Computed values

When La on Nb's site in B-Nb2O5 [C2/c] is calculated with DD-RSH-CAM, the closest lanthanum–oxygen distance, charge state -2 is 2.20 Å and the magnitude of the La displacement from its lattice site for defect charge -2 is 0.22 Å.

We ran PBEsol on rock salt AlN with Li on 8.33% of the cation sites and Hf on 16.7% of the cation sites (stress-free, one quasi-random Al36Hf8Li4N48 cell) (remark: the same calculation in r2SCAN+rVV10 missed its lab check) and found that its total energy relative to the wurtzite structure is 73.0 meV per formula unit.

We ran G0W0@ωB97X-D3(BJ)//ωB97X-D3(BJ) on gaseous Si(allyl)H3 (name: (allyl)silane) and found that its electron binding energy of occupied level 1, numbered downward from the highest with degenerate levels taken together is 9.6 eV, its electron binding energy of occupied level 2, numbered downward from the highest with degenerate levels taken together is 12.3 eV, its electron binding energy of occupied level 3, numbered downward from the highest with degenerate levels taken together is 12.3 eV, its electron binding energy of occupied level 4, numbered downward from the highest with degenerate levels taken together is 12.3 eV, its electron binding energy of occupied level 5, numbered downward from the highest with degenerate levels taken together is 13.0 eV and its electron binding energy of occupied level 6, numbered downward from the highest with degenerate levels taken together is 14.0 eV.

When Ni-site Mn at the commensurate NiAl(110)/TaN(0001) heterointerface, with TaN in the WC structure type and Ta-terminated (one solute atom per 1.51 nm², with TaN strained 1.5% and -0.6% to fit a 13:20 surface-cell match at 16.1° rotation) is calculated with r2SCAN (remark: not checked against measurements; an idealized interface, with no sites tried inside the TaN; the host has moments that may be an artifact; the conductor would break within itself first), the free-surface segregation energy from a substitutional site in bulk NiAl (negative if bound), solute on the NiAl fracture surface is -0.63 eV.

We ran r2SCAN on the (Mg_In + P_In) complex in zinc-blende InP [F-43m] (charge 0, C1 symmetry, local vibrational mode: the 11th highest of 12 found about its light atoms, in a phonon gap) (remark: further local modes may be missing) and found that its fractional contribution of the defect's phosphorus atom to the kinetic energy of the mode is 0.23, its fractional contribution of the defect's magnesium atom to the kinetic energy of the mode is 0.14, its mode KE fraction on one P (2.51 Å from defect Mg) is 0.06, its modal kinetic energy fraction (one P at 2.61 Å from the defect P) is 0.06, its modal kinetic energy fraction (one P at 2.30 Å from the defect P) is 0.05 and its fraction of the mode's kinetic energy on a nearby In atom (largest contribution among 3 such atoms) is 0.04.

When the (Cl_C + Ti_Si) complex in 4H-SiC [P63mc] (4H polytype, charge +2, spin 1/2, on the quasi-cubic site of C and the quasi-cubic site of Si, about Cs symmetry, nucleus: Si with 4 C at 1.82 to 1.91 Å, 3.23 Å from the atom with the most spin, mean of 2 alike) is calculated with PBEsol on HSE06 geometries (remark: the isotropic part lacks core polarization), the isotropic HFCC of ²⁹Si is -12.0 MHz and the ²⁹Si anisotropic HFCC A_aniso (A∥ = A_iso + 2A_aniso) is -0.72 MHz.

We ran DD-r2SCAN on the (S_O + O_i) complex in α-quartz SiO2 [P3221] (lowest-energy configuration for each charge state) (remark: not checked against measurements) and found that its lowest eigenvalue of the elastic dipole tensor in charge state -2, with the Fermi level at the VBM (positive for lattice expansion) is 9.7 eV, its elastic dipole P_mid (intermediate eigenvalue, positive for outward expansion of the crystal), charge -2, E_F = VBM is 11.5 eV and its maximum eigenvalue of the elastic dipole tensor P_ij for q = -2 and E_F = E_VBM (positive = expansive) is 18.6 eV.

When an ordered monolayer of the carboxylic acid C12H24O3 (R-COOH → RCOO* + ½ H2, R = 11-hydroxyundecyl) on bare Au(111) substrate (4.58 molecules/nm², 1 per cell) is calculated with rev-vdW-DF2 (remark: without the herringbone reconstruction), the number of gauche torsions along the tails, N_g is 0 per cell, the average number of bonds to the surface is 2 per molecule and the mean molecule–substrate oxygen–gold bond distance is 2.24 Å.

We ran r2SCAN+rVV10 on a shorted capacitor of tetragonal (P4mm) PbZr0.5Ti0.5O3 (001) between Cu(001) electrodes (16 cation planes thick, ending in (Zr,Ti)O2 below and PbO above, ordered alloy, fcc Cu strained to fit the film, single domain) (remark: not checked against measurements; an interface reacted; such voltages were far off in lab checks, mostly with the wrong sign) and found that its (φ_n^top − φ_n^bottom)/e at zero displacement field is 0.06 V.

We ran HISS on an O vacancy near the interface of Al2SiO5 on GaN(0001) (4.0 Å into the amorphous Al2SiO5 from interface 1, the Ga face, (0001), of GaN against Al2SiO5, at a site bonded to 2 Al + 1 Si) (remark: one site in one model; a nearby site is lower; a lower state of another sort isn't counted; includes a wider rearrangement of the stack; a lower structure may be missing; the same calculation in HSE06 missed its lab check) and found that its thermodynamic charge-state transition energy (+2/0) from the valence band top of GaN is 3.26 eV.

We ran r2SCAN on 4H-SiC (P63mc) with Be on 6.25% of the Si sites (3.0×10²¹ cm⁻³) (periodic array of neutral dopants, site beside 4 C (hexagonal), at the undoped r2SCAN lattice, site symmetry 3m, no spin-orbit coupling) (remark: not checked against measurements; another form is close in energy, and other methods may prefer it; its carriers are neither clearly free nor bound; the valence band edge is ill-defined) and found that its shift of the lowest minority-spin VBM-derived level upon doping is -0.239 eV, its spectral weight of the lowest VBM-derived level (minority spin) is 48 %, its doping-induced valence-band-edge shift ΔE_v for the second-lowest split component (minority spin) is 0.672 eV and its spectral weight of the 2nd-lowest sublevel of the split VB edge for minority spin is 49 %.

When an Al atom (in C4H13AlN; bonded to 2 H and N, and to 2 O of the surface) of the adsorbed product of the step O-H* + AlH3(NEtMe2) → O-AlH2(NEtMe2)* + H2 on α-Al2O3 (0001) (hydroxylated, bridging OH: 15.3 nm⁻²) (surface coverage 0.73 nm⁻²) is calculated with r2SCAN+rVV10 (remark: the product may have lower forms), the length of the shortest aluminum–hydrogen bond is 1.62 Å, the maximum bond distance r_max(Al–H) is 1.63 Å, the bond distance R(Al–N) is 2.18 Å, the shortest Al–O bond length to the surface is 1.79 Å, the maximum bond length r_max(Al–O_surf) is 2.02 Å and the height above the topmost non-hydrogen atom of the adsorbate-free surface is 1.5 Å.

When the (Ba_Hf + Ti_Hf) complex in monoclinic HfO2 [P21/c] (charge -1, spin 1/2, about C1 symmetry, nucleus: O with 3 Hf at 2.05 to 2.11 Å, 2.59 Å from the atom with the most spin) is calculated with HSE06 (remark: this charge is never the stable one), the ¹⁷O A-tensor eigenvalue of smallest magnitude is -3.52 MHz, the ¹⁷O principal hyperfine coupling constant (middle by magnitude) is -3.69 MHz, the ¹⁷O HFC principal value A_ii (greatest in magnitude) is -18.4 MHz and the A_iso^core(¹⁷O) is 3.88 MHz.

We ran RPBE//r2SCAN+rVV10 on a neutral Te atom on As's site in bare GaAs(001)-β2(2×4) (in-plane supercell area 2.55 nm²) (remark: r2SCAN+rVV10 missed its lab check; the reference has a trapped carrier, so it depends on that one's depth) and found that its layer-7-to-top-layer segregation energy, negative if favourable is -0.75 eV, its segregation energy from the seventh atomic layer to the third atomic layer (a fourfold site) (negative if favourable) is -0.29 eV, its segregation energy from the seventh atomic layer to the third atomic layer (a threefold site next to one anion) (negative if favourable) is -0.59 eV and its seventh-to-fifth-layer segregation energy, negative if favorable is -0.21 eV.

We ran optB88-vdW//rev-vdW-DF2 on the reaction CHCCH* → CHCC* + H* on Al/Ru-terminated RuAl(110) (remark: the same calculation in rev-vdW-DF2 missed its lab check) and found that its E_TS − E_IS, with the adsorbed reactant as initial state is 0.63 eV.

When the gas-phase dissociative ionization e⁻ + GeCl3(NMe2) → GeCl3 + NMe2⁺ (rearranged) + 2 e⁻ is calculated with CCSD(T)//ωB97X-D3(BJ) (remark: not checked against measurements), the thermodynamic energy threshold E_thr at 0 K is 8.99 eV.

When the reaction MoOCl3* → MoCl3* + O* on Mo(110) precovered with 14.3 Al per nm² (1.12 nm² cell) is calculated with harmonic transition-state theory on rev-vdW-DF2 (remark: this method missed its lab check on clean surfaces' barriers; it may split as it lands; may be too fast, as any rise to the separated fragments isn't counted; further bonds break past the saddle), the log10 of the rate constant of the forward reaction in s⁻¹ at 200 °C is 9.7, the log10 of the rate constant of the forward reaction in s⁻¹ at 300 °C is 10.3 and the log10 of the rate constant of the forward reaction in s⁻¹ at 400 °C is 10.6.

We ran r2SCAN-D4/SMD//B3LYP-D4 on the aqueous-phase hydrolysis of the Sc-N linkage by H3O⁺ in the ScCl2(H2O)-NHSc(OH)2(H2O) cluster representing ScN (3 additional explicit water molecules, 1 M etchant, hydrolysis) (remark: this method missed its lab check; the change with temperature is unreliable; the metal has fewer neighbors than in many solids, so may react far more easily than its film; the metal may hold too few waters; ωB97M-V's barriers on metals are below measured ones; forms with a further bridge, which can be much lower, were left out) and found that its log10 of the Eyring rate constant per bond (s⁻¹) at 80 °C and 1 M etchant is 4.3 and its log10 of the Eyring rate constant per bond (s⁻¹) at 160 °C and 1 M etchant is 5.7.

When a Zn atom (bonded to 4 O; 3.07 Å from the defect) at interstitial H (charge +1; as a hydroxyl; nearest metals Zn at 2.4 Å, Zn at 2.6 Å, Zn at 2.8 Å, Ga at 2.9 Å and In at 3.0 Å) in amorphous In-Ga-Zn oxide (In:Ga:Zn = 1:1:2) is calculated with r2SCAN (remark: such values missed their lab check; a learned potential made the glass; includes a lasting rearrangement of the glass), the QCC C_Q for Zn-67 is 19.7 MHz and the quadrupolar asymmetry is 0.82.

We ran LC-ωPBE-D3(BJ)/SMD//B3LYP-D4 on the Si–O bond-breaking reaction of the SiO2 model cluster Si(OSiH3)2(OH)-OH with HF and H3PO4 in water (associative reaction path, 1 M etchant as a preformed complex, 3 added explicit waters) (remark: this method missed its lab check; in ωB97M-V/SMD it lies below a neighboring minimum, so is no barrier from that side) and found that its Gibbs free energy change from the isolated reactants to the second transition state (hydrogen transfer) at 25 °C is 28.6 kJ/mol.

When a shorted FeCAP made of (001)-oriented Pca21 HfO2 and (111)-oriented, titanium-terminated TiN electrodes (8 cation planes thick, rock-salt TiN strained to fit the film, abrupt single-domain model, polarization counted from cubic fluorite, with 1 O removed for each outermost cation at its top interface, polarized away from the top interface) is calculated with LDA on r2SCAN+rVV10 geometries (remark: the same calculation in HSE06 missed its lab check), the n-type SBH (polarization away from the interface) is 1.05 eV, the n-type Schottky barrier with polarisation pointing towards the interface is 1.07 eV, the E_F − E_V at the interface that the polarisation points away from is 3.25 eV and the hole Schottky barrier height with polarization pointing toward the interface is 3.23 eV.

We ran transition-state theory on RPBE with r2SCAN+rVV10's prefactor on an individual Mg atom on the (110) surface of Nb (remark: the same calculation in r2SCAN+rVV10 missed its lab check on barriers; only a scale, as the barrier is under 3 kT) and found that its surface-diffusion hop rate per path, lowest-barrier direction, 100 °C is 1.3e+11 s⁻¹, its surface-diffusion hop rate per path, lowest-barrier direction, 250 °C is 2.6e+11 s⁻¹ and its surface-diffusion hop rate per path, lowest-barrier direction, 400 °C is 3.9e+11 s⁻¹.

When the point defect B_Pb in rock-salt PbSe [Fm-3m] (Δμ_i = 0 for all elements, relative to the elemental phases) is calculated with HSE06 (remark: not checked against measurements), the E_form (E_F at midgap) is 2.09 eV, the most stable charge state with the Fermi level at midgap is 1 e and the defect formation energy at the valence band maximum (q = +1) is 1.73 eV.

When the reaction O-SnCl3* + H2O → O-SnCl2(OH)* + HCl (co-reactant's ligand exchange; following O-H* + SnCl4 → O-SnCl3* + HCl; the grafted Sn is bonded to one O and one OH of the surface) on hydroxylated bixbyite In2O3(111), with 3.4 bridging OH per nm² (1.78 nm² cell) is calculated with r2SCAN+rVV10, the product-state bond length of the newly formed Sn–O bond is 1.99 Å.

When the reaction Sn* + 4 F* + 4 HI(g) → Sn vacancy + SnI4(g) + 4 HF(g) at a top Sn atom (originally bonded to 5 O and 1 F) on fluorinated rutile SnO2 (110) facet with 9.3 × 10¹⁴ F atoms/cm² (1.29 nm² slab cell) is calculated with r2SCAN+rVV10 (remark: this method missed its lab check on which materials etch; sensitive to the slab's thickness), the overall ΔE per removed atom is 3.43 eV.

When a free-standing wurtzite (P6_3mc) GaN(0001) slab with 6 cation layers (2×2 surface unit cell, area 35 Å², 1 F⁻ added to the positively charged face and an equal number of H⁺ to the negatively charged face) is calculated with r2SCAN+rVV10 (remark: not checked against measurements; unsure, as the film's gap is nearly or fully closed in r2SCAN+rVV10; only metastable; rough), the triplet–singlet energy difference (positive when the singlet is lower) is -0.5 eV.

We ran LAK with a full core hole on r2SCAN geometries on an O atom (of a hydroxyl; neighbours Zn at 1.91 Å (which has 4 O), Zn at 1.95 Å (4 O), Zn at 2.07 Å (4 O); H at 1.017 Å; 1.02 Å from the defect) at interstitial H (charge +1; as a hydroxyl; nearest metals Zn at 2.2 Å, Zn at 2.4 Å, Zn at 2.5 Å, Ga at 2.7 Å and Zn at 2.9 Å) in amorphous Ga-Zn oxide (Ga:Zn = 2:1) (1 eV broadening, energy scale calibrated to ZnO's measured peak) (remark: not checked against measurements; a learned potential made the glass) and found that its O K-edge XANES peak height (absolute cross section, peak 1 of 2) is 1.42 Mb and its O K-edge XAS intensity at the top of peak 2 of 2 (as a cross section) is 0.46 Mb.

We ran r2SCAN on a Zn atom (bonded to 4 O; 3.65 Å from the defect) at an O vacancy (charge +2; the missing O was bonded to 1 In, 1 Ga and 2 Zn; nearest metals Zn at 2.2 Å, Ga at 2.3 Å, Zn at 2.4 Å, In at 2.6 Å and Zn at 3.4 Å) in a-InGaZnO (In:Ga:Zn = 2:1:3) (remark: not checked against measurements; a learned potential made the glass; without the cell's charged background, about 0.2 eV higher per unit of positive charge; with the core hole its sign may differ) and found that its Zn 1s BE shift (initial state only) vs. mean Zn BE of the defect-free film is -0.33 eV and its initial-state Zn 1s core-level shift (CLS) from the same atom's binding energy in the pristine structure is -0.23 eV.

We ran PBEsol on r2SCAN geometries on solute Cd atoms in Hf [P63/mmc] (remark: the same calculation in r2SCAN missed its lab check on differences between solutes) and found that its Q_vac (equilibrium, from the most stable site) is 3.24 eV.

We ran r2SCAN + Landauer transport on copper substituted for silicon at the (101) twin boundary in MnP-structured NiSi (solute coverage 1.98 atoms/nm²) (remark: this method missed its lab check on pure metals' clean boundaries; a lower structure may exist; may not be converged) and found that its solute contribution to the specific grain boundary resistance is 0.73 fΩ m², its area-normalized resistance is 2.41 fΩ m², its electron reflection coefficient R (mean) is 60.1 % and its Landauer conductance divided by cross-sectional area is 0.2494 ×10¹⁵ S/m².

We ran RPBE on Al substituting for Ni at the coincidence interface of Si-terminated NiSi2(111) with N-terminated TiN(111) (one solute atom per 0.88 nm², matched at 7:12 surface cells, rotated by 10.9°, TiN strained by -2.8% and -2.8%) (remark: not checked against measurements; an idealized interface, with no sites tried inside the TiN) and found that its ΔE_seg for the lowest-energy segregation site, bulk NiSi2 substitutional reference (negative = attractive) is -1.47 eV.

We ran ωB97M-V//ωB97X-D3(BJ) on the reaction AlH(CH3)2 + CH3CH(CH3)OH → AlH(CH3CH(CH3)O)(CH3) + CH4 in the gas phase and found that its Eckart-barrier tunneling enhancement factor at the highest saddle point at 100 °C is 1, its Eckart-barrier tunneling enhancement factor at the highest saddle point at 200 °C is 1, its Eckart-barrier tunneling enhancement factor at the highest saddle point at 300 °C is 1 and its Eckart-barrier tunneling enhancement factor at the highest saddle point at 400 °C is 1.